At the r²SCAN+rVV10 level, the reaction Ru(tmm)(CO)3 → Ru(tmm)(CO)2* + CO* (Ru(tmm)(CO)3 = tricarbonyl(trimethylenemethane)ruthenium) at a full inhibitor layer of N,N-dimethylaniline (bound by PhNMe2 → C8H10N* + ½ H2; 1.9 per nm²) on bare Ru(0001) surface (surface cell area 1.57 nm²) (remark: not checked against measurements; the inhibitors move aside, over an unknown barrier; the top may be a constrained point on the way into the layer) shows a transition-state energy referenced to the reactants at infinite separation of 0.61 eV and a shift of the transition-state energy by the inhibitor, inhibited less uninhibited surface, each at its best site of 4.55 eV.
According to rev-vdW-DF2//r²SCAN+rVV10, the reaction MoCl5 → MoCl4* + Cl* at a full inhibitor layer of 3-hexyne (bound by hexyne + H* → C6H11*; 2.7 per nm²) on amorphous TiO<sub>2</sub> surface with an OH density of 4.1 nm⁻² (surface cell area 1.46 nm²) (remark: not checked against measurements; from a constrained structure, not a true saddle; one patch of a glass that a learned potential made) has a transition-state energy referenced to the reactants at infinite separation of 0.17 eV, a barrier height measured from the adsorbed state of 0.83 eV and a shift of the transition-state energy by the inhibitor, inhibited less uninhibited surface, each at its best site of 1.28 eV.
At the optB88-vdW//r²SCAN+rVV10 level, the reaction Ru(tmm)(CO)3 → Ru(tmm)(CO)2* + CO* (Ru(tmm)(CO)3 = tricarbonyl(trimethylenemethane)ruthenium) at a full inhibitor layer of pyridine (bound by pyridine → C5H4N* + ½ H2; 4.5 per nm²), less one molecule per cell, on pristine TiN(100) (surface cell area 1.78 nm²) (remark: not checked against measurements) shows a transition-state energy referenced to the reactants at infinite separation of 1.21 eV, a barrier height measured from the adsorbed state of 1.81 eV, a shift of the transition-state energy by the inhibitor, inhibited less uninhibited surface, each at its best site of 1.78 eV and a ΔE, separated reactants → adsorbed products of 0.17 eV.
At the r²SCAN on r²SCAN+rVV10 geometries level, the reaction B-N + NH3 → B-NH2 + H-N of one molecule with one B-N bond in SiBCN (amorphous, 8 at% H, model formula Si<sub>28</sub>B<sub>24</sub>N<sub>54</sub>C<sub>8</sub>H<sub>10</sub>) (at one 1.51 Å bond selected for low product energy, attacked B coordinated by 3 N, leaving N by 1 B and 2 Si, its other bonds at 96° and 105° to the breaking bond) (remark: barely checked against measurements; the glass is a bond-switching model; other bonds change too; this glass's gap and easiest reactions may be those of defects; probably about 0.2 eV too low, to judge by coupled cluster on molecules; the search may have missed a lower form) shows a ΔE‡ (relative to the separated gas molecule and glass) of 6.69 eV and a ΔE‡ relative to the molecule's lowest minimum beside the bond of 7.08 eV.
According to rev-vdW-DF2//r²SCAN+rVV10, the reaction Hf(NMe2)4 → Hf(NMe2)3* + NMe2* (Hf(NMe2)4 = tetrakis(dimethylamido)hafnium) at a full inhibitor layer of 1-octanethiol (bound by OctSH → C8H17S* + ½ H2; 6.1 per nm²), less one molecule per cell, on bare Cu(111) (1.48 nm² cell) (remark: not checked against measurements; a surface atom is drawn up, over an unknown barrier; from a constrained structure, not a true saddle; the inhibitors move aside, over an unknown barrier) has a transition-state energy referenced to the reactants at infinite separation of 6.68 eV and a barrier height measured from the adsorbed state of 7.21 eV.
According to optB88-vdW//r²SCAN+rVV10, the reaction [C6H5N]H* + MoCl5 → [C6H5N]MoCl4* + HCl at a full inhibitor layer of aniline (bound by aniline → C6H6N* + H*; 1.4 per nm²), less one molecule per cell, on dried a-SiO<sub>2</sub> with strained, exposed Si sites and 1.4 free OH/nm² (surface cell area 1.45 nm²) (remark: not checked against measurements; one patch of a glass that a learned potential made; the slab has a lower form) has a transition-state energy referenced to the reactants at infinite separation of 0.83 eV, a barrier height measured from the adsorbed state of 1.84 eV, a ΔE, separated reactants → adsorbed products of -0.38 eV and a reaction energy including product desorption, relative to the separated reactants of -0.10 eV.
At the rev-vdW-DF2//r²SCAN+rVV10 level, the reaction O-[C3H9Si]* + Ru(EtCp)2 → O-Ru(EtCp)* + [C3H9Si]EtCp (Ru(EtCp)2 = bis(ethylcyclopentadienyl)ruthenium) at a full inhibitor layer of (dimethylamino)trimethylsilane (bound by SiMe3(NMe2) + H* → SiC3H9* + C2H7N; 2.5 per nm²), less one molecule per cell, on amorphous HfO2 with 6.7 OH per nm² (1.19 nm² cell) (remark: not checked against measurements; a higher saddle may lie on the way; an unconfirmed saddle; one patch of a glass that a learned potential made) shows a transition-state energy referenced to the reactants at infinite separation of 3.30 eV and a barrier height measured from the adsorbed state of 4.21 eV.
According to HSE06-D3(BJ)//r²SCAN+rVV10, the reaction Mo(CO)6 → Mo(CO)5* + CO at a full inhibitor layer of butanoic acid (bound by nPrCOOH + OH* → C4H7O2* + H2O; 4.5 per nm²), less one molecule per cell, on amorphous Al2O3 with 7.2 OH per nm² (1.11 nm² cell) (remark: not checked against measurements; an unconfirmed saddle; one patch of a glass that a learned potential made; the reference layer relaxed to a lower form; the slab has a lower form) has a transition-state energy referenced to the reactants at infinite separation of 1.25 eV and a barrier height measured from the adsorbed state of 2.13 eV.
According to rev-vdW-DF2//r²SCAN+rVV10, the reaction N-H* + HfCl4 → N-HfCl3* + HCl at a full inhibitor layer of butylamine (bound by BuNH2 → C4H11N*; 1.7 per nm²), less one molecule per cell, on amorphous Si<sub>3</sub>N<sub>4</sub> with 4.3×10¹⁴ cm⁻² NH<sub>2</sub> and 4.3×10¹⁴ cm⁻² NH (surface cell area 1.16 nm²) (remark: not checked against measurements; from a constrained structure, not a true saddle; its edge-sharing tetrahedra may be unusually reactive; one patch of a glass that a learned potential made; the products lie above the transition state; the slab has a lower form) has a transition-state energy referenced to the reactants at infinite separation of -1.43 eV and a shift of the transition-state energy by the inhibitor, inhibited less uninhibited surface, each at its best site of -0.36 eV.
According to r²SCAN+rVV10, the reaction Si-F + H2O → Si-OH + HF of one molecule with one Si-F bond in fluorosilicate glass (SiOF) with 7% F (modelled as Si36F8O68) (at one 1.58 Å bond picked as typical, with the attacked Si bonded to F at 1.58, O at 1.60, O at 1.60 and O at 1.63 Å, and the leaving F to 1 Si) (remark: barely checked against measurements; the glass is a bond-switching model; probably about 0.2 eV too low, to judge by coupled cluster on molecules) has a ΔE‡ (relative to the separated gas molecule and glass) of 0.89 eV and a ΔE‡ relative to the molecule's lowest minimum beside the bond of 1.40 eV.
According to r²SCAN on r²SCAN+rVV10 geometries, the reaction B-O + H2O → B-OH + H-O of one molecule with one B-O bond in Si<sub>30</sub>B<sub>8</sub>O<sub>72</sub> model of borosilicate glass with four B for every 15 Si (single site picked for low TS energy, d(B–O) = 1.36 Å, attacked B coordination 3 O, leaving O coordination 1 B + 1 Si, ∠B–O–Si = 141°) (remark: barely checked against measurements; the glass is a bond-switching model; probably about 0.2 eV too low, to judge by coupled cluster on molecules) has a ΔE‡ (relative to the separated gas molecule and glass) of 0.48 eV and a ΔE‡ relative to the molecule's lowest minimum beside the bond of 0.87 eV.
At the rev-vdW-DF2//r²SCAN+rVV10 level, the reaction Hf(NMe2)4 → Hf(NMe2)3* + NMe2* (Hf(NMe2)4 = tetrakis(dimethylamido)hafnium) at a full inhibitor layer of 3-hexyne (bound by hexyne → C6H9* + ½ H2; 3.0 per nm²) on bare Pt(111) surface (surface cell area 1.67 nm²) (remark: not checked against measurements; from a constrained structure, not a true saddle) shows a transition-state energy referenced to the reactants at infinite separation of 3.98 eV, a barrier height measured from the adsorbed state of 4.63 eV and a shift of the transition-state energy by the inhibitor, inhibited less uninhibited surface, each at its best site of 6.54 eV.